Simulation summary

With rev-vdW-DF2, we obtain for HCp adsorbed on the ruthenium (10$\bar{1}$5) surface a shortest adsorbate-to-substrate C–Ru bond distance of 2.19 Å and a longest intra-adsorbate C-C bond length of 1.52 Å.